{"compound": "hydroxylated monoclinic HfO2(001), with 7.6 bridging OH per nm²", "system": "Hf atom (in Cl2HHfO; bonded to O and 2 Cl, and to 3 O of the surface) of the adsorbed product of the step O-HfCl3* + H2O → O-HfCl2(OH)* + HCl (earlier: HfCl4 binds at O-H and loses Cl as HCl), coverage 0.95 per nm²", "method": "PBEsol ΔSCF on r2SCAN+rVV10 geometries", "remark": "its lab check passed, but had no case like this; the product may have lower forms; less sure for a transition metal in a compound", "Hf 4f7/2 core-level shift with respect to the substrate line [eV]": 0.46}